r²SCAN+rVV10 gives neutral V_{Bi} in orthorhombic Ba2BiFeSe5 (space group Pnma) (Bi-rich) a defect formation energy of 2.51 eV.
r2SCAN predicts that neutral V_{Sn} in hexagonal Zr5Sn4 (space group P6_3/mcm) (Sn-rich growth, Wyckoff site 2b at x = 0, y = 0, z = 0) has a defect formation energy of 0.88 eV.
r2SCAN predicts that neutral V_{Pd} in orthorhombic Pr3Pd6Sb5 (space group Pmmn) (Pd-rich growth, Wyckoff site 2b at x = 0.25, y = 0.75, z = 0.48) has a defect formation energy of 0.85 eV.
r2SCAN gives a neutral O vacancy in K2CrO4 (space group Pnma) (site 4c at 0.2 0.25 0.43, O-rich) a defect formation energy of 3.85 eV.
r2SCAN predicts that a neutral Pt vacancy in TiPt8 (space group I4/mmm) (site 8h at 0.34 0.34 0, Pt-rich) has a defect formation energy of 0.98 eV.
r2SCAN predicts that neutral v_{V} in alpha-Zn3V2O8 (V-rich) has a defect formation energy of 11.92 eV.
r2SCAN gives neutral V_{Ba} in rhombohedral Ba3CaRhO6 (space group R-3c) (Ba-rich) a defect formation energy of 6.69 eV.
r2SCAN predicts that neutral V_{Mn} in cubic Mn2Al3 (space group P4_132) (Mn-rich) has a defect formation energy of 0.91 eV.
r²SCAN+rVV10 gives neutral V_{S} in monoclinic MnSb2S4 (4i site at (0.01, 0, 0.17), S-rich conditions) a defect formation energy of 2.01 eV.
r2SCAN predicts that neutral V_{Mg} in melilite-type Sr2MgSi2O7 (Mg-rich) has a defect formation energy of 10.27 eV.
r2SCAN gives a neutral Y vacancy in YCu2Si2 (space group I4/mmm) (Y-rich) a defect formation energy of 4.62 eV.
r²SCAN+U predicts that a neutral Cr vacancy in Ba2CrO4 (space group Pnma) (Cr-rich) has a defect formation energy of 6.55 eV.